BEEF-vdW on rev-vdW-DF2 geometries gives an ordered monolayer of the silanetriol C8H20O3Si (O-H* + R-Si(OH)3 → O-Si(OH)2R* + H2O, R = octyl) on hydroxylated α-cristobalite SiO2(101) with 4.9 OH/nm² as single silanols (4.9 molecules per square nanometre, with 2 in the computational cell) (remark: not checked against measurements; the silanes aren't cross-linked) a reaction energy per molecule (from the uncoated surface and the gas, negative if favourable) of -1.05 eV.
optB88-vdW on rev-vdW-DF2 geometries predicts that an ordered monolayer of the sulfonic acid C18H38O3S (R-SO3H → RSO3* + H*, R = octadecyl, H* on a surface anion) on bare anatase TiO2(101) (5.17 molecules per nm², 2 per cell) (remark: not checked against measurements) has a reaction energy per molecule (from the uncoated surface and the gas, negative if favourable) of -3.69 eV.
optB88-vdW on rev-vdW-DF2 geometries gives an ordered monolayer of the alcohol C8H18O (R-OH → RO* + H*, R = octyl, H* on a surface anion) on clean Cu2O(111) surface (4.84 molecules per square nanometre, with 3 in the computational cell) (remark: not checked against measurements; a non-stoichiometric surface may be more stable; not every molecule is bonded to the surface; protons moved, so the layer isn't quite the equation's product; includes a rearrangement of the surface) a reaction energy per molecule (from the uncoated surface and the gas, negative if favourable) of -1.99 eV.
optB88-vdW on rev-vdW-DF2 geometries gives an ordered monolayer of the thiol C11H22S (R-SH → RS* + ½ H2, R = undec-10-enyl) on pristine Mo(110) (4.77 molecules per square nanometre, with 1 in the computational cell) (remark: not checked against measurements) a reaction energy per molecule (from the uncoated surface and the gas, negative if favourable) of -3.59 eV.
rev-vdW-DF2 gives an ordered monolayer of the alkene C13H26 (Si-H* + R-CH=CH2 → Si-CH2CH2R*, R = undecyl) on hydrogen-terminated silicon (100) 2×1 surface with one hydrogen atom on every dimer atom (3.38 molecules per square nanometre, with 2 in the computational cell) (remark: not checked against measurements) a reaction energy per molecule (from the uncoated surface and the gas, negative if favourable) of -2.29 eV and a reaction energy per area (from the uncoated surface and the gas, negative if favourable) of -7.7 eV/nm².
r2SCAN+rVV10 on rev-vdW-DF2 geometries predicts that an ordered monolayer of the carboxylic acid C9H18O2 (R-COOH → RCOO* + ½ H2, R = octyl) on pristine Cu(111) (4.55 molecules per square nanometre, with 1 in the computational cell) (remark: not checked against measurements) has a reaction energy per molecule (from the uncoated surface and the gas, negative if favourable) of -1.42 eV and a work function of the uncoated surface of 4.94 eV.
r2SCAN+rVV10 on rev-vdW-DF2 geometries gives an ordered monolayer of the amine C8H19N (R-NH2 → RNH2*, R = octyl) on unmodified WO3(001) in the monoclinic phase (1.84 molecules per square nanometre, with 1 in the computational cell) (remark: not checked against measurements) a reaction energy per molecule (from the uncoated surface and the gas, negative if favourable) of -2.23 eV.
BEEF-vdW on rev-vdW-DF2 geometries gives an ordered monolayer of the thiol C4H10S (R-SH → RS* + ½ H2, R = butyl) on pristine Ru(0001) (3.97 molecules per square nanometre, with 1 in the computational cell) (remark: not checked against measurements) a reaction energy per molecule (from the uncoated surface and the gas, negative if favourable) of -1.92 eV and a work function of the uncoated surface of 5.23 eV.
r2SCAN+rVV10 on rev-vdW-DF2 geometries gives an ordered monolayer of the phosphonic acid C6H6F9O3P (R-PO(OH)2 → RPO3H* + H*, R = 1H,1H,2H,2H-perfluorohexyl, H* on a surface anion) on bare α-Al2O3(0001) (2.56 molecules per nm², 1 per cell) (remark: not checked against measurements; protons moved, so the layer isn't quite the equation's product; includes a rearrangement of the surface) a reaction energy per molecule (from the uncoated surface and the gas, negative if favourable) of -5.09 eV.
rev-vdW-DF2 predicts that an ordered monolayer of the alcohol C4H10O (R-OH → RO* + H*, R = butyl, H* on a surface anion) on bare monoclinic HfO2(-111) (2.29 molecules per nm², 1 per cell) (remark: not checked against measurements) has a reaction energy per molecule (from the uncoated surface and the gas, negative if favourable) of -1.89 eV and a reaction energy per area (from the uncoated surface and the gas, negative if favourable) of -4.3 eV/nm².
BEEF-vdW on rev-vdW-DF2 geometries gives an ordered monolayer of the thiol C2H6S (R-SH → RS* + ½ H2, R = ethyl) on pristine Ta(110) (4.35 molecules per square nanometre, with 1 in the computational cell) (remark: not checked against measurements) a reaction energy per molecule (from the uncoated surface and the gas, negative if favourable) of -2.55 eV and a work function of the uncoated surface of 5.01 eV.
rev-vdW-DF2 gives an ordered monolayer of the carboxylic acid C19H38O2 (R-COOH → RCOO* + ½ H2, R = octadecyl) on pristine Ir(111) (5.24 molecules per square nanometre, with 1 in the computational cell) (remark: not checked against measurements; a thicker slab probably binds a little more strongly) a reaction energy per molecule (from the uncoated surface and the gas, negative if favourable) of -2.09 eV and a reaction energy per area (from the uncoated surface and the gas, negative if favourable) of -10.9 eV/nm².
optB88-vdW on rev-vdW-DF2 geometries gives an ordered monolayer of the sulfonic acid C18H38O3S (R-SO3H → RSO3* + H*, R = octadecyl, H* on a surface anion) on bare monoclinic ZrO2(-111) (4.51 molecules per nm², 2 per cell) (remark: not checked against measurements) a reaction energy per molecule (from the uncoated surface and the gas, negative if favourable) of -4.39 eV.
BEEF-vdW on rev-vdW-DF2 geometries predicts that an ordered monolayer of the thiol C10H5F17S (R-SH → RS* + ½ H2, R = 1H,1H,2H,2H-perfluorodecyl) on clean TiN(100) surface (2.8 molecules per square nanometre, with 1 in the computational cell) (remark: not checked against measurements) has a reaction energy per molecule (from the uncoated surface and the gas, negative if favourable) of -1.84 eV and a work function of the uncoated surface of 3.15 eV.
BEEF-vdW on rev-vdW-DF2 geometries predicts that an ordered monolayer of the silanetriol C11H26O4Si (O-H* + R-Si(OH)3 → O-Si(OH)2R* + H2O, R = 11-hydroxyundecyl) on β-Si3N4(0001) terminated with 6.0 OH nm⁻² and 6.0 NH nm⁻² (4 molecules per square nanometre, with 2 in the computational cell) (remark: not checked against measurements; the silanes aren't cross-linked) has a reaction energy per molecule (from the uncoated surface and the gas, negative if favourable) of -0.89 eV.
optB88-vdW on rev-vdW-DF2 geometries predicts that an ordered monolayer of the thiol C8H18S (R-SH → RS* + ½ H2, R = octyl) on pristine Ag(111) (5.56 molecules per square nanometre, with 2 in the computational cell) (remark: not checked against measurements; without the metal adatoms that real thiolates bind) has a reaction energy per molecule (from the uncoated surface and the gas, negative if favourable) of -1.54 eV.